{"compound": "Al2CTe (11-20)", "space_group": "R3m, rhombohedral", "system": "9.1 Å thick film", "method": "GGA-PBEsol", "theoretical bandgap energy [eV]": 0.4}
{"compound": "hexagonal close-packed iridium (11-20)", "system": "8.3 Å thick film", "method": "DFT-LDA", "theoretical bandgap energy [eV]": 0.0, "experiment": "bulk Ir (fcc, Fm-3m): band gap = 0 eV (a metal, no gap)"}
{"compound": "sodium hexafluoroarsenate (001)", "space_group": "Fm-3m, cubic", "system": "12.1 Å thick film", "method": "HSE06 hybrid DFT", "theoretical bandgap energy [eV]": 7.5}
{"compound": "GeSiO4", "space_group": "C2221", "method": "GGA-PBEsol", "theoretical bandgap energy [eV]": 4.3}
{"compound": "vacancy-ordered double perovskite rubidium hexachloropalladate (111)", "space_group": "Fm-3m, cubic", "system": "11.4 Å thick film", "method": "HSEsol", "theoretical bandgap energy [eV]": 2.5}
{"compound": "TiTaRu2", "space_group": "P4/mmm", "method": "GGA-PBEsol", "theoretical bandgap energy [eV]": 0.0}
{"compound": "Sn2SeO3", "space_group": "R-3m, rhombohedral", "method": "HSE06@PBE", "theoretical bandgap energy [eV]": 2.6}
{"compound": "YSc2N3", "space_group": "Immm", "system": "(001) surface, 9.8 Å film", "method": "GGA-PBE", "remark": "doubtful: the gap is so narrow that the bands may be crossed or inverted", "theoretical bandgap energy [eV]": 0.1}